Task: estimate the r2SCAN meta-GGA result for sigma-9 (114)[11̄0] symmetric tilt grain boundary in bcc W containing F (ground-state interstitial site, Γ = 1/0.85 atoms/nm²) (remark: this method missed its lab check).
Answer: segregation energy from a substitutional site in bulk W (negative if bound) -3.48 eV

Q: What does DD-r²SCAN give for a W_In center in indium gallium zinc oxide (P2/m, #10) (cation-ordered supercell, global-minimum configuration found per charge state) (remark: not checked against measurements)?
A: The relaxation volume (charge +2, Fermi level at the valence band top) is 2.4 Å³ and the relaxation volume (charge +2, Fermi level at the conduction band bottom) is 9.7 Å³.

Task: estimate the RPBE at r²SCAN's lattice result for the (C_Si + P_Si) complex in α-quartz silicon(IV) oxide (charge +1, C1 symmetry, local vibrational mode: the 2nd highest of 4) (remark: its lab check passed, but had no case like this).
Answer: harmonic wavenumber 1451 cm-1

Task: estimate the rev-vdW-DF2 result for substitutional defect Bi_In in an unsupported InSe sheet one monolayer thick.
Answer: most stable charge with Fermi level in mid gap 0.00 e